DFT-r2SCAN run on Ti2MnFeRh2Al2 [P-4m2] finished: volume = 13.3 Å³ per atom
DFT-r2SCAN run on Sr2MnPaS6 [P21/c] finished: states at the Fermi level per eV per atom of its element (Sr 4d) = 0.005, states at the Fermi level per eV per atom of its element (Mn 3d) = 0.15, states at the Fermi level per eV per atom of its element (Pa 6d) = 0.017, states at the Fermi level per eV per atom of its element (Pa 5f) = 0.11, states at the Fermi level per eV per atom of its element (S 3p) = 0.054
r²SCAN+U run on BiMnCr2O8 [Cmmm] finished: sunlight absorbed by an opaque piece = 77 %, daylight through a 10 nm film = 67 %, width of hyperbolic range = 0.08 eV, mean interband ε2 from 800 to 2500 nm = 3.4
DFT-r2SCAN run on ScNb2Ni9 [P4/mmm] finished: formation energy = -0.26 eV per atom
DFT-HSE06 run on CaCe2S2F4 [I4/mmm] finished: calculated band gap = 2.19 eV
DFT-r2SCAN run on Co2TiGe [P63/mmc] finished: field gradient Vzz (Co) = -2.02 ×10²¹ V/m², field gradient's asymmetry (Co) = 0.43, quadrupole coupling size (Co) = 20.5 MHz, highest NQR line (Co) = 4.30 MHz, field gradient Vzz (Ti) = -1.39 ×10²¹ V/m², field gradient's asymmetry (Ti) = 0.19
DFT-r2SCAN run on Na2Y(CO3)F3 [Pbca] finished: field gradient Vzz (Y) = 3.13 ×10²¹ V/m², field gradient's asymmetry (Y) = 0.64, field gradient Vzz (C) = 3.00 ×10²¹ V/m², field gradient's asymmetry (C) = 0.32
r²SCAN+rVV10 run on Ba2PtBi3 [Fmmm] finished: volume = 35.4 Å³ per atom
DFT-r2SCAN run on Sc2NiPt [Amm2] finished: states at the Fermi level per eV per atom of its element (Sc 3d) = 0.83, states at the Fermi level per eV per atom of its element (Ni 3d) = 0.33, states at the Fermi level per eV per atom of its element (Pt 5d) = 0.14
DFT-r2SCAN run on EuRhAl4Si2 [P4/mmm] finished: mean interband ε2 from 800 to 2500 nm = 31
DFT-r2SCAN run on Ba5Ge4 [C2/m] finished: mean Bader charge (Ba) = 1.11 e, mean Bader charge (Ge) = -1.39 e
DFT-r2SCAN run on MgRh3B2 [P6/mmm] (remark: metallic, and in good metals electrons carry most of the heat) finished: bulk over shear modulus = 2.09, longitudinal sound speed = 6.74 km/s, transverse sound speed = 3.64 km/s, mean sound speed = 4.07 km/s, Debye temperature = 522 K, minimum lattice thermal conductivity = 1.4 W/(m K)